DFT results

compound	space group	functional	result	experimental value
Ca2Rh4InGa3	P-4m2, No. 115	r2SCAN	unscreened Drude plasma energy 3.64 eV; smallest principal value of unscreened ħω_p 2.74 eV; lowest plasmon energy 12.80 eV; −ε_1/ε_2 at 633 nm 0.46; solar absorptivity of the opaque material 36 %; luminous transmittance of a 10 nm thick film 29 %	-
AgSeS	P2/m, No. 10	r2SCAN	real part of the dielectric constant at a wavelength of 633 nm -0.38; dielectric loss factor ε″ at 633 nm wavelength 3.8	-
manganese(II) selenite	Pnma, No. 62	r2SCAN+U	largest spin magnetic moment in an atom-centered sphere 4.27 μB; average spin splitting within 1 eV below the valence band maximum 0.011 eV; mean spin-splitting energy over the first 1 eV of the unoccupied bands 0.036 eV; energy of the lowest competing magnetic order relative to the lowest altermagnetic order 2.6 meV per magnetic atom	ordered moment = 4.64 μB (perovskite, for Mn, 2.6 K, neutron powder diffraction)
ZrNbAl2	P4/mmm	r2SCAN	volume-specific absorption cross-section σ_abs/V of a small sphere in H₂O (400–700 nm) 15 μm²/μm³; volume-specific absorption cross-section σ_abs/V of a small sphere in H₂O (700–1350 nm) 5.7 μm²/μm³	-
V2Ru3Zn	P4/mmm, No. 123	r2SCAN	spectral reflectance R(λ) at 450 nm 64 %; spectral reflectance R(λ) at 550 nm 65 %; spectral reflectance R(λ) at 633 nm 66 %; spectral reflectance R(λ) at 650 nm 65 %	-
Rb2SeI2Cl4	I4/m, No. 87	r2SCAN+rVV10	Se–Cl nearest-neighbor distance 2.42 Å; Se–I nearest-neighbor distance 2.79 Å; Rb–Cl nearest-neighbor distance 3.53 Å	-
C5H4Cl2N2O	Pna21, No. 33	r2SCAN+rVV10	formation energy relative to the convex hull 336 meV/atom; cohesive energy 4.64 eV/atom; mass density 1.78 g cm⁻³	-
BaCuScTe3	P21/m, No. 11	r2SCAN+rVV10	linear pressure coefficient of E_g -26.9 meV/GPa; computed band gap volume deformation potential 1.10 eV; computed volume deformation potential of the minimum direct band gap 1.10 eV; bulk modulus 41.0 GPa	-
CoOCl2	Immm	r2SCAN+U+rVV10	heat of formation -0.50 eV/atom	-
LaCuSnS3	P21/m	r2SCAN	mean atomic volume 23.9 A^3/atom	-
SnTeSe	C2/m, No. 12	HSE06	computed minimum vertical gap between the valence and conduction bands 0.50 eV; computed E_gap with SO coupling 0.19 eV; computed SOC-corrected minimum direct gap 0.50 eV	-
Pt3Au5	Cmmm, No. 65	r2SCAN	elastic constant C11 215 GPa; elastic constant C12 181 GPa; elastic constant C13 182 GPa; elastic constant C22 217 GPa; elastic constant C23 183 GPa; elastic constant C33 217 GPa	-
SrCu2P4	I4/mmm	r2SCAN	unscreened Drude plasma energy 2.68 eV; smallest principal value of unscreened ħω_p 2.16 eV; lowest plasmon energy 15.39 eV; solar absorptivity of the opaque material 61 %; luminous transmittance of a 10 nm thick film 51 %; width of the energy range where the principal components of Re ε differ in sign 0.00 eV	-
K8(H6TeO6)(P8O24)·2H2O	P-1, No. 2	r2SCAN shifted to the HSE06 gap	static index of refraction (electronic only) 1.52; electronic part of the relative permittivity (ε_el) 2.32; n at 589 nm 1.53; double refraction at long wavelengths 0.032; optical anisotropy Δn (589 nm) 0.032; Abbe number 78	-
MgAu12Al6	R-3, No. 148	r2SCAN	unscreened Drude plasma energy 4.73 eV; smallest principal value of unscreened ħω_p 4.47 eV; −ε_1/ε_2 at 633 nm 0.78; solar absorptivity of the opaque material 27 %; luminous transmittance of a 10 nm thick film 24 %; width of the energy range where the principal components of Re ε differ in sign 0.00 eV	-
La6Ni2Au	Immm, No. 71	r2SCAN	ρλ product along the least favorable axis 41.1 ×10⁻¹⁶ Ω m²	-